Relaxed structures from a DFT study of these cases:
- Mo(C6H6)2 adsorbed on amorphous MoO3 with 4.1 OH per nm² (a model of molybdenum's native oxide)
- the reaction Mo(C6H6)2 → C12H11Mo* + H* (by C-H scission, and then H2O leaves to the gas, taking the surface's OH with it) on amorphous MoO3 with 4.1 OH per nm² (a model of molybdenum's native oxide)
- the reaction Mo(C6H6)2 → Mo(C6H6)* + C6H6 on amorphous MoO3 with 4.1 OH per nm² (a model of molybdenum's native oxide)
- the reaction O-H* + Mo(C6H6)2 → O-Mo(C6H6)(C6H6·H)* on amorphous MoO3 with 4.1 OH per nm² (a model of molybdenum's native oxide)

They can include metastable forms and reference structures, such as a clean host or a free molecule. Learned potentials proposed many of the starting structures, and made any amorphous part.

A slab (C12H18Mo25O75), relaxed in r2SCAN+rVV10 with the first 43 atoms held:
130
Lattice="13 0 0 -6.5 11.2583 0 0 0 32.5" pbc="T T F"
O -2.15 4.494 6
O -0.95 9.185 7.229
O 8.567 1.091 7.396
Mo -2.117 4.834 7.626
O -1.539 6.527 7.747
O 6.435 5.624 7.984
O 9.152 5.327 8.115
O -0.499 4.086 8.322
O 10.257 3.019 8.43
O 5.812 8.746 8.506
O 2.169 2.164 8.592
O 3.189 4.625 8.637
Mo -1.074 8.255 8.609
O 0.763 7.199 8.722
Mo 8.962 1.84 8.828
O 2.924 8.847 8.979
O 7.749 3.328 9.081
Mo 7.602 5.463 9.164
O -2.623 8.65 9.317
O 4.824 2.537 9.488
Mo 2.947 3.269 9.6
O 0.022 9.267 9.84
O 9.829 0.616 9.915
O -0.38 1.605 9.937
O 7.693 7.056 9.885
Mo 1.635 8.255 9.87
Mo -0.29 3.282 9.985
O -5.095 9.765 10.029
O 7.378 1.193 10.089
Mo 6.277 8.704 10.109
O -2.503 11.09 10.23
Mo 6.331 2.698 10.397
O 1.331 3.843 10.587
O 6.424 4.612 10.554
O -1.199 6.78 10.633
O 5.244 7.024 10.683
O 5.21 9.742 10.908
Mo -3.538 9.984 10.949
O 9.081 5.018 10.977
O -1.529 3.874 11.064
O 2.178 7.141 11.236
O 3.85 4.557 11.278
O 2.118 9.838 11.312
O 2.981 2.051 11.43
Mo 9.052 0.244 11.631
O 9.123 2.442 11.692
Mo 4.887 5.777 11.896
O -2.703 8.582 12.005
O 6.017 2.466 12.065
Mo 9.68 4.043 12.274
Mo -1.509 7.215 12.26
O -4.102 10.895 12.338
O 7.212 8.304 12.372
O 10.346 0.165 12.685
O 0.139 7.764 12.752
O 7.595 0.539 12.879
O -2.119 5.7 12.933
Mo 2.769 1.722 13.128
O 6.121 5.172 13.06
O 3.898 6.687 13.097
O 0.837 1.942 13.182
Mo 1.965 7.142 13.223
O 4.582 0.827 13.417
O 11.072 3.007 13.572
O 8.592 4.364 13.6
O 3.285 3.16 13.825
Mo 6.26 1.181 13.93
O 1.471 5.723 13.985
Mo 7.204 8.383 14.102
Mo -0.57 2.194 14.359
O 2.219 8.378 14.371
O -1.838 7.837 14.529
O 6.551 2.783 14.649
O 5.759 9.253 14.693
O -4.372 9.15 14.759
O 2.459 0.759 14.93
Mo 6.744 4.767 14.874
O 7.282 6.728 14.854
O 11.919 0.688 15.104
O 6.383 0.139 15.301
H 3.068 9.491 15.305
O -0.047 3.207 15.636
H -1.356 10.653 15.707
O 5.353 4.949 15.761
H 8.553 6.785 15.903
O 3.442 10.084 15.996
O -2.215 10.197 15.984
Mo -2.377 8.231 16.115
H -1.014 4.396 16.182
O 8.057 4.519 16.278
Mo 5.267 10.204 16.405
Mo -4.049 11.079 16.441
O -1.671 5.054 16.534
O -3.624 6.772 16.451
O -5.787 10.9 16.718
H 8.046 0.458 16.895
O -1.115 7.862 17.145
Mo 9.645 4.656 17.194
O 5.623 8.922 17.435
O -3.804 9.226 17.382
H 7.197 2.745 17.474
O 9.942 2.906 17.518
O 2.99 0.889 17.632
H -4.621 8.756 17.589
O 11.151 0.237 17.817
C 8.035 0.824 17.916
C 7.13 1.981 18.249
H 6.073 1.671 18.266
H 1.438 2.644 18.411
H -0.512 4.146 18.588
Mo 10.078 1.304 18.67
H 2.218 10.155 18.701
O 9.368 5.238 18.757
C 1.925 11.174 18.935
C 0.606 2.385 19.053
C -0.486 3.217 19.144
C 7.53 2.551 19.573
H 1.521 0.555 19.714
C 0.649 1.191 19.795
H 7.247 3.57 19.81
C -1.581 2.874 19.972
C 8.691 0.473 20.216
H 10.644 3.612 20.155
C 8.232 1.829 20.48
C -0.394 0.841 20.621
C 11.468 1.676 20.724
H 2.547 11.116 21.03
H 6.152 11.191 21.209
H 8.506 2.284 21.425
H 10.762 1.508 21.524

A slab (C6H12Mo25O75), relaxed in r2SCAN+rVV10 with the first 43 atoms held:
118
Lattice="13 0 0 -6.5 11.2583 0 0 0 32.5" pbc="T T F"
O -2.151 4.494 6
O -0.95 9.185 7.229
O 8.567 1.091 7.396
Mo -2.117 4.834 7.626
O -1.539 6.527 7.747
O 6.435 5.624 7.984
O 9.152 5.327 8.115
O -0.499 4.087 8.322
O 10.257 3.019 8.43
O 5.813 8.746 8.506
O 2.169 2.164 8.592
O 3.189 4.625 8.637
Mo -1.074 8.255 8.609
O 0.763 7.199 8.722
Mo 8.963 1.84 8.828
O 2.924 8.847 8.979
O 7.749 3.328 9.081
Mo 7.602 5.463 9.164
O -2.623 8.65 9.317
O 4.824 2.537 9.488
Mo 2.947 3.269 9.6
O 0.022 9.267 9.84
O 9.829 0.616 9.915
O -0.38 1.605 9.937
O 7.693 7.056 9.885
Mo 1.635 8.255 9.87
Mo -0.291 3.282 9.985
O -5.095 9.765 10.029
O 7.378 1.193 10.089
Mo 6.277 8.704 10.109
O -2.503 11.09 10.23
Mo 6.331 2.698 10.397
O 1.331 3.843 10.587
O 6.424 4.612 10.554
O -1.199 6.78 10.633
O 5.244 7.024 10.683
O 5.21 9.742 10.908
Mo -3.538 9.984 10.949
O 9.081 5.018 10.977
O -1.529 3.874 11.064
O 2.178 7.141 11.236
O 3.85 4.557 11.278
O 2.118 9.838 11.312
O 3.103 2.061 11.5
Mo 9.031 0.259 11.647
O 9.142 2.45 11.777
Mo 4.949 5.747 11.856
O 5.945 2.427 12.041
O -2.616 8.678 11.982
Mo 9.665 4.075 12.319
Mo -1.48 7.231 12.267
O -4.148 10.891 12.376
O 7.044 8.296 12.464
O 10.304 0.169 12.759
O 7.572 0.555 12.825
O 0.768 1.886 12.943
O 0.168 7.436 12.925
Mo 2.752 1.439 13.05
O 6.24 5.203 13.022
O -2.207 5.778 12.97
O 4.032 6.774 13.031
Mo 2.16 7.294 13.201
O -1.74 3.275 13.554
O 4.509 0.692 13.672
O 8.582 4.394 13.708
Mo 6.279 1.083 14.037
O 3.065 3.097 13.977
O 2.368 8.712 14.038
Mo 6.917 8.441 14.195
Mo -0.293 2.509 14.254
O 2.12 5.835 14.395
O -1.981 7.995 14.442
H 3.55 11.069 14.356
O 6.514 2.778 14.601
O 5.639 9.563 14.713
Mo 6.619 4.678 14.795
H -1.868 5.294 14.762
O -4.589 9.091 14.887
O 2.12 0.705 14.956
O 6.777 6.83 14.986
H -2.251 10.666 14.991
O 12.184 1.154 15.217
O 0.76 3.577 15.195
Mo 2.903 4.39 15.191
O 4.79 4.758 15.24
O 3.454 10.845 15.316
O 6.633 0.139 15.379
O -1.85 5.171 15.731
H 8.236 6.89 15.94
O -2.505 10.302 15.866
Mo -2.623 8.278 16.016
O 7.701 4.654 16.301
O -3.852 6.814 16.306
O 9.807 2.821 16.413
Mo 4.918 10.665 16.385
Mo -4.383 11.022 16.464
Mo 9.614 4.52 16.598
O -6.128 10.691 16.789
H 0.947 5.447 17.032
O -1.381 7.897 17.069
H 10.588 1.566 17.201
C 1.982 5.283 17.31
H 2.522 7.37 17.269
O 4.596 9.302 17.315
H 1.776 3.129 17.48
C 2.457 3.969 17.535
C 2.858 6.362 17.483
O -3.874 9.289 17.459
O 10.961 0.723 17.585
O 2.551 0.893 17.632
H -4.598 8.795 17.857
C 3.775 3.771 17.988
C 4.149 6.151 17.966
H 4.796 7.005 18.114
H 4.12 2.76 18.163
O 9.893 4.797 18.229
C 4.602 4.862 18.23
H 5.611 4.704 18.592

A slab (C12H18Mo25O75), relaxed in r2SCAN+rVV10 with the first 43 atoms held:
130
Lattice="13 0 0 -6.5 11.2583 0 0 0 32.5" pbc="T T F"
O -2.15 4.494 6
O -0.95 9.185 7.228
O 8.567 1.091 7.396
Mo -2.117 4.834 7.626
O -1.539 6.527 7.747
O 6.435 5.624 7.984
O 9.152 5.327 8.115
O -0.499 4.086 8.322
O 10.257 3.019 8.43
O 5.812 8.746 8.506
O 2.169 2.164 8.592
O 3.189 4.625 8.637
Mo -1.074 8.255 8.609
O 0.763 7.199 8.722
Mo 8.962 1.84 8.828
O 2.924 8.847 8.979
O 7.749 3.328 9.081
Mo 7.602 5.463 9.164
O -2.623 8.65 9.317
O 4.824 2.537 9.488
Mo 2.947 3.269 9.6
O 0.022 9.267 9.84
O 9.829 0.616 9.915
O -0.38 1.605 9.936
O 7.693 7.056 9.885
Mo 1.635 8.255 9.87
Mo -0.29 3.282 9.985
O -5.095 9.765 10.029
O 7.378 1.193 10.089
Mo 6.277 8.704 10.109
O -2.503 11.09 10.23
Mo 6.331 2.698 10.397
O 1.331 3.843 10.587
O 6.424 4.612 10.554
O -1.199 6.78 10.633
O 5.244 7.024 10.683
O 5.21 9.742 10.908
Mo -3.538 9.984 10.949
O 9.081 5.018 10.977
O -1.529 3.874 11.064
O 2.178 7.141 11.236
O 3.85 4.557 11.278
O 2.118 9.838 11.312
O 3.075 2.053 11.463
Mo 9.041 0.245 11.626
O 9.108 2.449 11.716
Mo 4.884 5.785 11.909
O -2.747 8.576 11.975
O 5.975 2.412 12.051
Mo 9.681 4.051 12.278
Mo -1.53 7.22 12.256
O -4.085 10.901 12.352
O 7.049 8.308 12.484
O 10.337 0.17 12.679
O 0.079 7.764 12.815
O 7.571 0.502 12.852
O -2.118 5.702 12.944
O 0.903 2.079 13.01
Mo 2.819 1.688 13.139
O 6.111 5.156 13.075
O 3.917 6.73 13.12
Mo 1.936 7.071 13.16
O 11.12 3.04 13.515
O 4.555 0.709 13.645
O 8.601 4.391 13.614
O 3.359 3.088 13.896
O 1.458 5.635 13.877
Mo 6.317 1.115 14.011
Mo -0.456 2.282 14.232
Mo 7.018 8.378 14.212
O 2.106 8.523 14.37
H 2.889 9.094 14.415
O -2.001 7.969 14.464
O 6.636 2.745 14.634
O 12.147 0.702 14.908
O 2.134 0.759 14.93
Mo 6.759 4.724 14.883
O -4.54 9.135 14.853
O 5.577 9.207 14.862
H -2.229 10.715 14.939
O 7.132 6.724 14.954
O 6.589 0.129 15.358
O 0.071 3.295 15.502
O 3.405 10.746 15.482
H 3.728 7.241 15.626
H -0.949 4.646 15.822
O 5.346 4.79 15.77
O -2.458 10.354 15.825
H 8.476 6.837 15.984
O -1.633 5.299 16.1
H 1.289 6.899 16.104
Mo -2.51 8.348 16.053
O 8.098 4.564 16.276
Mo 4.882 10.603 16.291
Mo -4.354 11.079 16.448
O -3.678 6.884 16.489
C 3.4 6.9 16.597
O 10.257 2.897 16.804
O -6.037 10.587 16.752
Mo 9.836 4.572 16.914
C 2.04 6.738 16.862
O -1.185 8.047 17.052
H 10.875 1.646 17.233
H 0.293 9.832 17.323
H 5.402 6.903 17.388
H 8.785 0.025 17.461
O 11.275 0.738 17.486
O 4.469 9.303 17.476
O -3.755 9.353 17.474
O 2.517 0.941 17.644
C 4.368 6.688 17.617
H -4.484 8.832 17.822
C 1.656 6.356 18.17
C 0.967 9.76 18.165
C 2.073 10.595 18.267
H 0.604 6.218 18.38
Mo 2.843 8.338 18.38
O 9.822 4.947 18.568
C 4.005 6.368 18.922
H -0.11 8.167 19.133
C 2.619 6.218 19.201
C 0.75 8.816 19.204
H 3.888 11.075 19.321
C 2.984 10.479 19.358
H 4.747 6.222 19.693
H 2.302 5.951 20.198
C 1.656 8.7 20.29
C 2.797 9.543 20.378
H 1.471 7.968 21.062
H 3.484 9.468 21.207

A slab (C12H18Mo25O75), relaxed in r2SCAN+rVV10 with the first 43 atoms held:
130
Lattice="13 0 0 -6.5 11.2583 0 0 0 32.5" pbc="T T F"
O -2.15 4.494 6
O -0.95 9.185 7.228
O 8.567 1.091 7.396
Mo -2.117 4.834 7.626
O -1.539 6.527 7.747
O 6.435 5.624 7.984
O 9.152 5.327 8.115
O -0.499 4.086 8.322
O 10.257 3.019 8.43
O 5.812 8.746 8.506
O 2.169 2.164 8.592
O 3.189 4.625 8.637
Mo -1.074 8.255 8.609
O 0.763 7.199 8.722
Mo 8.962 1.84 8.828
O 2.924 8.847 8.979
O 7.749 3.328 9.081
Mo 7.602 5.463 9.164
O -2.623 8.65 9.317
O 4.824 2.537 9.488
Mo 2.947 3.269 9.6
O 0.022 9.267 9.84
O 9.829 0.616 9.915
O -0.38 1.605 9.936
O 7.693 7.056 9.885
Mo 1.635 8.255 9.87
Mo -0.29 3.282 9.985
O -5.095 9.765 10.029
O 7.378 1.193 10.089
Mo 6.277 8.704 10.109
O -2.503 11.09 10.23
Mo 6.331 2.698 10.397
O 1.331 3.843 10.587
O 6.424 4.612 10.554
O -1.199 6.78 10.633
O 5.244 7.024 10.683
O 5.21 9.742 10.908
Mo -3.538 9.984 10.949
O 9.081 5.018 10.977
O -1.529 3.874 11.064
O 2.178 7.141 11.236
O 3.85 4.557 11.278
O 2.118 9.838 11.312
O 3.061 2.052 11.468
Mo 8.997 0.252 11.598
O 9.068 2.458 11.727
Mo 4.912 5.753 11.888
O 5.959 2.401 12.044
O -2.674 8.617 11.978
Mo 9.666 4.051 12.284
Mo -1.495 7.227 12.268
O -4.106 10.895 12.348
O 7.069 8.212 12.419
O 10.299 0.186 12.654
O 7.507 0.446 12.82
O -2.147 5.739 12.933
O 0.124 7.67 12.95
O 0.862 2.084 12.976
O 6.145 5.099 13.037
Mo 2.773 1.683 13.139
O 3.911 6.582 13.143
H 3.456 9.23 13.108
Mo 1.922 6.825 13.229
O 1.371 5.26 13.401
O 11.103 3.094 13.511
O 8.603 4.407 13.628
O 2.703 8.887 13.61
O 4.505 0.712 13.664
O 3.302 3.077 13.913
Mo 6.282 1.06 14.006
Mo 6.929 8.343 14.138
Mo -0.477 2.315 14.213
H 2.561 9.516 14.339
O -2.051 7.989 14.472
O 6.694 2.668 14.616
O 5.497 9.292 14.596
O -4.624 9.066 14.82
O 2.022 0.747 14.903
O 12.054 0.751 14.86
Mo 6.711 4.665 14.855
O 6.913 6.712 14.948
H -2.349 10.736 14.987
O 6.545 0.035 15.33
O 3.24 10.872 15.303
H 4.33 7.106 15.43
O 0.047 3.307 15.504
C 2.189 6.909 15.466
O 5.264 4.593 15.674
H -1.067 4.574 15.833
O -2.613 10.36 15.855
C 3.487 6.768 16.018
H 8.281 6.793 15.958
Mo -2.721 8.34 16.011
O -1.752 5.237 16.084
H 0.101 6.757 16.059
Mo 4.705 10.571 16.109
O 8 4.524 16.288
C 1.132 6.615 16.357
O -3.844 6.842 16.406
Mo -4.537 11.066 16.426
O 6.776 10.538 16.636
O 10.154 2.864 16.948
Mo 9.73 4.54 16.948
O 4.219 9.111 17.024
O -1.499 7.993 17.113
H 10.705 1.503 17.279
C 3.767 6.234 17.301
O 11.079 0.571 17.445
O -3.978 9.344 17.445
H -0.124 9.776 17.371
H 1.943 11.151 17.419
O 2.252 0.941 17.631
C 1.375 6.03 17.622
H 4.785 6.135 17.647
Mo 2.475 8.095 17.694
H -4.716 8.841 17.802
C 2.692 5.834 18.106
C 0.672 9.537 18.058
C 1.826 10.326 18.108
H 0.529 5.761 18.242
O 9.712 5.019 18.571
H -0.312 7.817 18.892
C 0.568 8.438 18.947
C 2.859 10.005 19.03
H 3.767 10.593 18.991
H 2.862 5.38 19.072
C 1.644 8.067 19.791
C 2.811 8.871 19.849
H 1.558 7.186 20.411
H 3.629 8.623 20.509

A slab (C12H18Mo25O75), relaxed in r2SCAN+rVV10 with the first 43 atoms held:
130
Lattice="13 0 0 -6.5 11.2583 0 0 0 32.5" pbc="T T F"
O -2.15 4.494 6
O -0.95 9.185 7.228
O 8.567 1.091 7.396
Mo -2.117 4.834 7.626
O -1.539 6.527 7.747
O 6.435 5.624 7.984
O 9.152 5.327 8.115
O -0.499 4.086 8.322
O 10.257 3.019 8.43
O 5.812 8.746 8.506
O 2.169 2.164 8.592
O 3.189 4.625 8.637
Mo -1.074 8.255 8.609
O 0.763 7.199 8.722
Mo 8.962 1.84 8.828
O 2.924 8.847 8.979
O 7.749 3.328 9.081
Mo 7.602 5.463 9.164
O -2.623 8.65 9.317
O 4.824 2.537 9.488
Mo 2.947 3.269 9.6
O 0.022 9.267 9.84
O 9.829 0.616 9.915
O -0.38 1.605 9.936
O 7.693 7.056 9.885
Mo 1.635 8.255 9.87
Mo -0.29 3.282 9.985
O -5.095 9.765 10.029
O 7.378 1.193 10.089
Mo 6.277 8.704 10.109
O -2.503 11.09 10.23
Mo 6.331 2.698 10.397
O 1.331 3.843 10.587
O 6.424 4.612 10.554
O -1.199 6.78 10.633
O 5.244 7.024 10.683
O 5.21 9.742 10.908
Mo -3.538 9.984 10.949
O 9.081 5.018 10.977
O -1.529 3.874 11.064
O 2.178 7.141 11.236
O 3.85 4.557 11.278
O 2.118 9.838 11.312
O 3.024 2.063 11.499
Mo 9.035 0.265 11.633
O 9.136 2.435 11.66
Mo 4.929 5.74 11.869
O -2.653 8.62 11.995
O 5.973 2.466 12.059
Mo 9.723 4.033 12.241
O 7.389 8.258 12.196
Mo -1.49 7.239 12.263
O -4.095 10.891 12.349
O 10.354 0.208 12.657
O 0.191 7.736 12.75
O 7.588 0.617 12.882
O 0.798 1.951 13.037
O -2.167 5.765 12.951
O 3.812 6.643 13.073
Mo 1.932 6.904 13.135
Mo 2.755 1.662 13.175
O 6.019 5.175 13.209
O 11.124 3.055 13.542
O 1.381 5.361 13.465
O 4.542 0.774 13.643
O 8.553 4.299 13.568
Mo 7.366 8.351 13.933
Mo 6.287 1.21 14.028
O 3.211 3.081 13.964
Mo -0.54 2.155 14.269
O 5.842 9.13 14.403
O -1.755 8.03 14.475
O 6.492 2.891 14.695
O 7.518 6.699 14.663
O 2.033 7.867 14.713
O -4.286 9.164 14.697
Mo 7.062 4.736 14.763
H 2.414 8.783 14.778
O 2.106 0.693 14.917
O 11.912 0.583 14.968
O 3.356 10.068 15.044
H -2.182 10.755 15.027
O 6.606 0.271 15.383
O 0.121 3.095 15.524
H 2.844 5.651 15.535
H 8.768 6.789 15.83
Mo 4.844 10.186 15.841
O 5.658 5.477 15.924
O -2.404 10.392 15.907
H -0.751 4.482 15.999
Mo -2.328 8.367 16.068
O 8.248 4.543 16.229
O -1.439 5.142 16.239
O -3.429 6.825 16.401
Mo -4.419 10.928 16.4
H 3.726 3.55 16.493
C 2.798 5.497 16.608
O 4.764 8.336 16.626
O 6.92 10.339 16.551
O 10.31 2.77 16.975
Mo 9.989 4.45 16.984
Mo 4.793 6.586 17.039
H 1.703 7.318 17.027
C 3.184 4.238 17.131
O -1.033 8.119 17.101
H 10.745 0.795 17.415
C 2.043 6.373 17.431
O -3.767 9.224 17.388
O 4.41 11.091 17.421
O 2.299 0.767 17.661
H -4.488 8.641 17.664
C 2.761 3.845 18.394
H 6.541 5.133 18.467
O 9.866 4.911 18.612
H 3.007 2.852 18.749
C 1.634 5.962 18.693
C 6.207 6.137 18.719
H 8.257 6.831 18.814
C 7.224 7.111 18.997
C 1.973 4.696 19.166
C 4.871 6.318 19.244
H 1.013 6.621 19.287
H 4.247 5.48 19.537
C 6.882 8.32 19.532
H 7.64 9.065 19.748
C 4.568 7.624 19.756
C 5.524 8.598 19.849
H 1.61 4.365 20.131
H 3.558 7.822 20.097
H 5.256 9.579 20.222

A slab (C12H16Mo25O74), relaxed in r2SCAN+rVV10 with the first 43 atoms held:
127
Lattice="13 0 0 -6.5 11.2583 0 0 0 32.5" pbc="T T F"
O -2.15 4.494 6
O -0.95 9.185 7.228
O 8.567 1.091 7.396
Mo -2.117 4.834 7.626
O -1.539 6.527 7.747
O 6.435 5.624 7.984
O 9.152 5.327 8.115
O -0.499 4.086 8.322
O 10.257 3.019 8.43
O 5.812 8.746 8.506
O 2.169 2.164 8.592
O 3.189 4.625 8.637
Mo -1.074 8.255 8.609
O 0.763 7.199 8.722
Mo 8.962 1.84 8.828
O 2.924 8.847 8.979
O 7.749 3.328 9.081
Mo 7.602 5.463 9.164
O -2.623 8.65 9.317
O 4.824 2.537 9.488
Mo 2.947 3.269 9.6
O 0.022 9.267 9.84
O 9.829 0.616 9.915
O -0.38 1.605 9.936
O 7.693 7.056 9.885
Mo 1.635 8.255 9.87
Mo -0.29 3.282 9.985
O -5.095 9.765 10.029
O 7.378 1.193 10.089
Mo 6.277 8.704 10.109
O -2.503 11.09 10.23
Mo 6.331 2.698 10.397
O 1.331 3.843 10.587
O 6.424 4.612 10.554
O -1.199 6.78 10.633
O 5.244 7.024 10.683
O 5.21 9.742 10.908
Mo -3.538 9.984 10.949
O 9.081 5.018 10.977
O -1.529 3.874 11.064
O 2.178 7.141 11.236
O 3.85 4.557 11.278
O 2.118 9.838 11.312
O 3.019 2.044 11.479
Mo 9.004 0.258 11.626
O 9.086 2.47 11.675
Mo 4.873 5.787 11.89
O -2.575 8.675 11.995
O 5.958 2.463 12.056
O 7.454 8.257 12.197
Mo 9.659 4.046 12.28
Mo -1.479 7.237 12.27
O -4.102 10.891 12.351
O 10.345 0.242 12.621
O 7.568 0.622 12.886
O -2.227 5.803 12.944
O 0.204 7.535 12.925
O 0.804 1.956 13.019
O 1.225 4.869 13.028
O 6.174 5.246 13.025
Mo 1.797 6.423 13.058
O 3.813 6.579 13.123
Mo 2.747 1.65 13.155
O 11.09 3.11 13.519
O 4.548 0.755 13.637
O 8.543 4.354 13.622
O 3.266 3.067 13.912
Mo 7.322 8.465 13.918
Mo 6.269 1.266 14.018
Mo -0.55 2.222 14.235
O 5.858 9.413 14.21
O -1.778 8.076 14.484
O 6.371 2.97 14.651
O -4.284 9.185 14.702
Mo 6.829 4.851 14.805
O 7.271 6.87 14.757
O 2.111 0.728 14.903
O 11.894 0.714 14.952
O 3.317 10.221 14.953
H -2.196 10.796 15.047
C 1.943 6.496 15.21
H 2.28 4.353 15.34
O 6.612 0.375 15.401
O 0.065 3.19 15.503
H 1.909 8.656 15.5
O 5.301 5.477 15.639
H 8.613 6.909 15.821
Mo 4.772 10.17 15.795
C 2.191 5.275 15.895
O -2.42 10.431 15.928
H -0.863 4.537 15.951
C 1.991 7.691 15.984
Mo -2.394 8.415 16.054
O 7.979 4.717 16.214
O -1.535 5.223 16.174
O -3.546 6.864 16.333
Mo 3.953 6.616 16.41
O 4.767 8.473 16.397
Mo -4.451 10.991 16.409
O 6.89 10.422 16.525
O 10.059 2.92 16.721
Mo 9.842 4.603 16.864
O -1.132 8.125 17.115
H 10.521 0.774 17.278
C 2.421 5.236 17.3
C 2.071 7.653 17.407
O -3.812 9.279 17.401
O 4.338 11.117 17.359
H 6.358 6.797 17.515
O 2.247 0.855 17.647
H -4.504 8.706 17.744
H 2.622 4.293 17.792
H 2.057 8.579 17.967
H 5.844 4.444 18.081
C 2.305 6.442 18.054
C 5.768 6.571 18.399
O 9.789 4.924 18.517
C 5.526 5.238 18.746
H 5.575 8.637 18.985
H 2.476 6.422 19.122
C 5.394 7.606 19.267
C 4.908 4.941 19.957
H 4.72 3.91 20.23
C 4.792 7.301 20.477
C 4.553 5.97 20.821
H 4.508 8.097 21.155
H 4.085 5.737 21.77
